formula & symmetry & case & theory & D(E) averaged from about 0.2 eV below to about 0.2 eV above E_F [states/eV per atom] \\
\hline
YCu2Zn & Pnma & (100) surface, 10.2 Å film & LDA & 0.468 \\